Calculated properties

hexafluorobutadiene adsorbed on fluorinated rutile TiO2(110), with 5.2 terminal F and 5.2 bridging F per nm², 0.87 intact molecules per nm²
functional: r²SCAN+rVV10
remark: the gap nearly closes, so it's sensitive to the cell and method; the surface is metastable, as it has a lower form
net Bader charge on the adsorbate: 0.30 e
vacuum level shift on adsorption: -1.01 eV
magnitude of the adsorbate's Hirshfeld spin moment: 0.30 μB

SiH3SiHSiH3 adsorbate on the CoSi(100) slab with mixed Co–Si termination and a pre-existing adlayer of 4.3 PF3 units per nm², A = 1.17 nm²
functional: rev-vdW-DF2
remark: an adsorbate has partly split
net Bader charge on the adsorbate: 0.08 e
work function change on adsorption: -0.40 eV
highest harmonic wavenumber of the adsorbate: 2223 cm-1

AlH2(N(CH3)3) adsorbed on Al/Cu-terminated θ-CuAl2(101)
functional: rev-vdW-DF2
net Bader charge on the adsorbate: -0.09 e
work function change on adsorption (one adsorbate per 1.41 nm²): -1.29 eV
highest harmonic wavenumber of the adsorbate: 3046 cm-1

CoCl adsorbed on Cl-precovered (9.0 nm⁻²) Si-terminated CoSi2(111), A = 1.12 nm²
functional: rev-vdW-DF2
remark: the surface itself rearranges; the layer rearranges into a higher form than its reference, and a lower one may exist; may include a further rebuilding of the surface
net Bader charge on the adsorbate: -0.38 e
work function change on adsorption: -0.23 eV
highest harmonic wavenumber of the adsorbate: 400 cm-1

COOH adsorbed on the Mo(110) surface precovered with 1.8 × 10^14 CH2CHCHCH2/cm², A = 1.12 nm²
functional: rev-vdW-DF2
remark: the layer has a lower arrangement that the search missed
net Bader charge on the adsorbate: -1.10 e
work function change on adsorption: -0.06 eV
highest harmonic wavenumber of the adsorbate: 3435 cm-1

CF2 adsorbed on hydroxylated monoclinic ZrO2(001), with 7.5 bridging OH per nm², coverage 0.93 per nm², intact
functional: r²SCAN+rVV10
remark: at best metastable, as a reacted form is lower in r2SCAN+rVV10
net Bader charge on the adsorbate: -0.06 e
vacuum level shift on adsorption: 0.40 eV

cyclo[C(CHCH3)CH(O)CHCHCH]* on Rh(100)
functional: rev-vdW-DF2
net Bader charge on the adsorbate: -0.52 e
work function change on adsorption (one adsorbate per 1.16 nm²): -0.81 eV
highest harmonic wavenumber of the adsorbate: 3072 cm-1

IrOCp adsorbed on Ir(100)
functional: rev-vdW-DF2
remark: an adsorbate's ring lies on the surface, and has nearly left its metal; some starts fell apart, so it may be short-lived
net Bader charge on the adsorbate: -0.20 e
work function change on adsorption (one adsorbate per 1.19 nm²): -0.52 eV
highest harmonic wavenumber of the adsorbate: 3045 cm-1

I_ad on the Si-terminated Mo3Si(110) slab already carrying 17.0 O adatoms per nm², A = 1.35 nm²
functional: rev-vdW-DF2
remark: the surface itself rearranges; the layer rearranges into a lower form than its reference; an adsorbed state may be short-lived; the layer has a lower arrangement that the search missed; the search may have missed a lower arrangement of the layer; may include a further rebuilding of the surface
net Bader charge on the adsorbate: -0.47 e
work function change on adsorption: -0.38 eV
highest harmonic wavenumber of the adsorbate: 168 cm-1